Computed values

* the asymmetric 50.1° grain boundary (2 -3 0)/(-2 8 -7) (Σ39) in L12 Al3Sc: RPBE (remark: not checked against measurements) grain boundary energy 0.99 J m⁻²
* Σ53 (6-41)[11-2] symmetric tilt grain boundary in fcc Al: r2SCAN meta-GGA (remark: this method missed its lab check) grain boundary energy 0.615 J m⁻², Vxs/A 0.38 Å
* asymmetrical tilt grain boundary Σ3 (441)/(225), rotation axis [1-10], in fcc Ir: r2SCAN meta-GGA (remark: this method missed its lab check) grain boundary energy 0.932 J m⁻², Vxs/A 0.18 Å
* Σ29(520) symmetric tilt grain boundary about the [001] axis in fcc Rh: RPBE (remark: the same calculation in r2SCAN missed its lab check) grain boundary energy 1.461 J m⁻²